{"formula": "Ni2In-type BaF₂", "xc": "r²SCAN", "avg. Bader vol. (Ba) [Å^3]": 22.6, "avg. Bader vol. (F) [Å^3]": 13.9}
{"formula": "Ru₄MgY₅", "sg": "P4/mmm", "xc": "r²SCAN", "bare plasma frequency ωpl [eV]": 4.86, "rms band velocity at the Fermi level [×10⁵ m/s]": 5.66, "ρ·λ [×10⁻¹⁶ Ω m²]": 12.5, "ħω_p,min [eV]": 4.81, "maximum plasma frequency [eV]": 4.97, "ρλ product along the best axis [×10⁻¹⁶ Ω m²]": 11.8}
{"formula": "ScPt8", "sg": "I4/mmm", "xc": "r²SCAN", "avg. Bader vol. (Sc) [Å^3]": 8.8, "avg. Bader vol. (Pt) [Å^3]": 16.3}
{"formula": "C₈H₁₆Br₂CuN₈O₂", "sg": "P2₁/c", "xc": "r2SCAN+rVV10", "effective hole mass mh along the reciprocal axis a* [m_e]": 5.8, "hole effective mass along [001] [m_e]": 10, "mh* (∥ b) [m_e]": 13}
{"formula": "BaSbF₆", "sg": "C2/m", "xc": "r2SCAN shifted to the HSE06 gap", "index of refraction along b at a wavelength of 589 nm": 1.09, "refractive index at 4° from [001] at a wavelength of 589 nm": 1.09, "RI at 589 nm (almost normal to the bc plane)": 1.10}
{"formula": "ZnFeSnF6", "sg": "C2", "xc": "r2SCAN+U", "rate of change of the band gap with pressure [meV/GPa]": -17.2, "theoretical bandgap volume deformation potential αV [eV]": 0.98, "theoretical rate of change of the minimum vertical gap with the natural logarithm of volume [eV]": 0.39, "d ln μ/d ln V of the magnetic moment μ": 0.00, "hydrostatic bulk modulus [GPa]": 57.1}
{"formula": "PbBaSi₃O₉", "sg": "P-6c2", "xc": "r²SCAN", "5p-projected electron count per Ba site in the occupied bands": 5.9, "barycentre of the filled part of the Ba 5p band referenced to the valence band edge Ev [eV]": -10.19, "6s-projected electron count per Pb site in the occupied bands": 0.8, "barycentre of the filled part of the Pb 6s band referenced to the valence band edge Ev [eV]": -7.44, "6p-projected electron count per Pb site in the occupied bands": 0.9, "barycentre of the filled part of the Pb 6p band referenced to the valence band edge Ev [eV]": -3.95}
{"formula": "CaV₄O₂₀P₄", "sg": "P-1", "xc": "r2SCAN+U", "volume per atom [Å^3/atom]": 11.6}
{"formula": "TiMnTe₃", "sg": "R-3", "xc": "r2SCAN+rVV10", "bare plasma frequency ωpl [eV]": 0.48, "rms band velocity at the Fermi level [×10⁵ m/s]": 1.81, "ρ·λ [×10⁻¹⁶ Ω m²]": 479, "ħω_p,min [eV]": 0.30, "maximum plasma frequency [eV]": 0.72, "ρλ product along the best axis [×10⁻¹⁶ Ω m²]": 258}
{"formula": "Sn₂Ag₅", "sg": "C2/c", "xc": "r²SCAN", "4d-projected electron count per Ag site in the occupied bands": 9.8, "occupied Ag 4d band center relative to the Fermi level [eV]": -5.10, "5s-projected electron count per Sn site in the occupied bands": 1.7, "occupied Sn 5s band center relative to the Fermi level [eV]": -7.31, "5p-projected electron count per Sn site in the occupied bands": 3.0, "occupied Sn 5p band center relative to the Fermi level [eV]": -3.46}
{"formula": "Sn2SeS3", "sg": "Pm", "xc": "r2SCAN+rVV10", "5s-projected electron count per Sn site in the occupied bands": 1.2, "barycentre of the filled part of the Sn 5s band referenced to the valence band edge Ev [eV]": -7.63, "5p-projected electron count per Sn site in the occupied bands": 2.0, "4p-projected electron count per Se site in the occupied bands": 4.4, "barycentre of the filled part of the Se 4p band referenced to the valence band edge Ev [eV]": -1.84, "3p-projected electron count per S site in the occupied bands": 4.5}
{"formula": "SnGe₂Se₂S", "sg": "Cmc2₁", "xc": "r2SCAN+rVV10", "energy above the convex hull [meV atom⁻¹]": 173, "cohesive energy (E_coh) [eV atom⁻¹]": 3.51, "D_calc [g/cm^3]": 3.94, "formation energy per atom including spin-orbit coupling [eV atom⁻¹]": -0.163}